Calculated properties

[transition-state theory on r²SCAN+rVV10] Cl-terminated Si(001)-(2×1) with one subsurface Ge atom directly below the reaction site, reaction H2(g) + Cl* → H* + HCl(g) (exchange with a surface group; the two bonds swap partners) at a surface Si atom, surface supercell of 2.36 nm² (remark: not checked against measurements): log10 of the gas-surface reaction rate in s⁻¹ per free site at a reactant gas pressure of 1 Torr and 400 °C = -10.8, log10 of the gas-surface reaction rate in s⁻¹ per free site at a reactant gas pressure of 1 Torr and 600 °C = -7.3, log10 of the gas-surface reaction rate in s⁻¹ per free site at a reactant gas pressure of 1 Torr and 800 °C = -5.1, log10 of the gas-surface reaction rate in s⁻¹ per free site at a reactant gas pressure of 1 Torr and 1000 °C = -3.6